Computed values

Crystal, Symmetry, Case, Functional, Remark, Result, experiment
Mg2CdZnS4, "P3m1, no. 156", "neutral vacant Zn site (Va_{Zn}) (site 2 of 2), supercell size: 48 atoms, reference: pure elements", PET-OMat-S (machine-learned potential), -, ΔEf 3.76 eV, -
MoPd12, "Im-3, no. 204", "(001) slab, film 11.0 angstroms in thickness", WC, doubtful: it includes the strain energy of another functional's geometry, surface energy σ 2.06 J/m^2, -
Y3ScAl4, "Im-3m, no. 229", -, HSE03, -, calculated band gap 0.00 eV, -
ZrNb3Fe4P4, Pm, -, HSE06, -, "near-Fermi-level density of states (DOS, window half-width ≈ 0.4 eV) 0.281 states/eV per atom; mixing enthalpy with respect to Pnma ZrFeP and Pnma NbFeP -1.188 meV per atom", -
Sn2Ge3SiN8, "Imm2, no. 44", -, HSE06, -, calculated max. energy gap near EF 2.290 eV; calculated E_LUMO − E_HOMO 2.290 eV, -
Cu3SbTe2S2, "P1, no. 1", -, GAM, doubtful: it includes the strain energy of another functional's geometry, mixing enthalpy with respect to I-42m Cu3SbS4 and I-42m Cu3SbTe4 36.10 meV per atom, -
HgSe, "Pmmn, no. 59", "(100) slab, film 8.7 angstroms in thickness", HSE06, -, E_vac − E_VBM 5.96 eV, HgSe (F-43m): ionisation energy = 5.8 eV (photoelectric threshold)
Pd3Se4, "R-3m, no. 166", "P replacing Se (P_{Se}) (site 1 of 2), substituted fraction x = 1/16", r2SCAN+D3(BJ), -, "near-Fermi-level density of states (DOS, window half-width ≈ 0.4 eV) 0.407 states/eV per atom", -
HfTiSe3Te, P21/m, "In substituting for Ti, 1 in 4", vdW-DF-cx, doubtful: it includes the strain energy of another functional's geometry, substitutional energy 2.55 eV, -
Ni2InGa2, -, "(10-10) film, about 11 Å thick (on the ordered crystal's own axes), with Zn for the outermost Ga", MVS, -, "near-Fermi-level density of states (DOS, window half-width ≈ 0.2 eV) 0.452 states/eV per atom", -
Ti2FePtSb2, "I-42d, no. 122", -, PBEsol, doubtful, mh* (harmonic average over directions) 0.678 m₀, -
marcasite-type OsTe2, -, "(010) slab, film 6.4 angstroms in thickness", LDA, -, E_vac − E_VBM 5.00 eV, -
Al2PSb, "Cm, no. 8", "Ge replacing Al (Ge_{Al}) (site 6 of 6), substituted fraction x = 1/18", HSE06, -, calculated max. energy gap near EF 1.123 eV; calculated E_LUMO − E_HOMO 0.000 eV, -
Zr4AsSe5, "C2/m, no. 12", -, HSE06, -, calculated band gap 0.00 eV, -
SrIn5, P6/mmm, "neutral Sr vacancy, 36-atom cell, Sr-rich", HSE06, doubtful: it includes the strain energy of another functional's geometry, ΔEf 2.08 eV, -
CdZn3Te4, "Pmm2, no. 25", -, GW (G0W0@r2SCAN), -, calculated max. energy gap near EF 2.026 eV; calculated E_LUMO − E_HOMO 2.026 eV, -
Ir2ZnAl, -, "film with its surfaces parallel to the (110) planes, t ≈ 13 Å, outermost Ir atoms replaced with Sc", PBEsol, doubtful, "near-Fermi-level density of states (DOS, window half-width ≈ 0.2 eV) 0.561 states/eV per atom", -
BaPdO3, C2/m, -, r2SCAN, -, heat of formation -1.70 eV/atom, -
Hf4MnRh3, "P4/mmm, no. 123", "(110) slab, film 4.5 angstroms in thickness", HISS, -, "near-Fermi-level density of states (DOS, window half-width ≈ 0.2 eV) 0.394 states/eV per atom; spin polarisation in the vicinity of the Fermi level -17.38 %; maximum local spin moment 3.808 μ_B", -
TaW3S5Se3, "Pm, no. 6", "neutral vacant S site (Va_{S}) (site 2 of 5), 24-atom supercell", HSE06+D3(BJ), -, "near-Fermi-level density of states (DOS, window half-width ≈ 0.4 eV) 0.189 states/eV per atom", -
YNi3Cu2, P6/mmm, "Al substituting for Ni, 1 in 18", vdW-DF3-opt1, -, "near-Fermi-level density of states (DOS, window half-width ≈ 0.4 eV) 0.704 states/eV per atom", -
Ba2UCoS6, "Fm-3m, no. 225", "neutral vacant Co site (Va_{Co}), 40-atom supercell", PBEsol+SOC, -, "near-Fermi-level density of states (DOS, window half-width ≈ 0.4 eV) 0.700 states/eV per atom; total spin moment ms of the cell 0.760 μ_B; maximum local spin moment 0.529 μ_B; max. abs. orbital moment on a single atom 0.582 μ_B", -
In4Ga3AlAs8, "Pm, no. 6", "neutral vacant In site (Va_{In}) (site 1 of 4), supercell size: 32 atoms, reference: pure elements", PBEsol, doubtful, ΔEf 3.03 eV, -
ZrRuIrAl, F-43m, "Co substituting for Ru, 1 in 8", TPSSh, -, calculated max. energy gap near EF 0.218 eV; calculated E_LUMO − E_HOMO 0.000 eV; total spin moment ms of the cell 1 μ_B; maximum local spin moment 1.411 μ_B, -
Sc2ZnO4 spinel, -, -, HSE06, -, calculated max. energy gap near EF 4.893 eV; calculated E_LUMO − E_HOMO 4.893 eV, -
Sr3Ga3Ge2TaO14, P321, "In substituting for Ge, 1 in 4", PBEsol, -, substitutional energy 4.21 eV, -
Sc4RhGa3, -, "film with its surfaces parallel to the (110) planes, ~9 Å thick", PBEsol, -, "near-Fermi-level density of states (DOS, window half-width ≈ 0.2 eV) 0.710 states/eV per atom", -
Y2Pt4Al3Ge, "P-4m2, no. 115", -, r2SCAN, -, "near-Fermi-level density of states (DOS, window half-width ≈ 0.4 eV) 0.413 states/eV per atom", -
NbW3S6Te2, "P3m1, no. 156", "Cl replacing S (Cl_{S}) (site 2 of 6), substituted fraction x = 1/18", r2SCAN+D3(BJ), -, substitutional energy 0.58 eV, -
B2 FeSi, -, "(110) slab, film 17.4 angstroms in thickness", LDA, -, "near-Fermi-level density of states (DOS, window half-width ≈ 0.2 eV) 0.321 states/eV per atom", -
Mg2CdZnTe4, "Cm, no. 8", "neutral Mg antisite on the Cd site (Mg_{Cd}), supercell size: 32 atoms, reference: pure elements", r2SCAN, -, ΔEf -0.97 eV, -
Y5Sc4Rh4, "I4/m, no. 87", -, PBEsol, -, C33 98.71 GPa; C44 24.84 GPa; ν (Hill average) 0.405; longitudinal wave velocity of the polycrystalline aggregate 4.118 km/s; vt (polycrystal) 1.643 km/s; elastic Debye temperature θD 197.8 K, -